DFT results

crystal	symmetry	functional	lowest optical-branch frequency at the BZ center (negative for an imaginary mode) [cm^-1]
CdZn3STe3	R3m	PET-MAD-S 1.6 (machine-learned potential)	52.22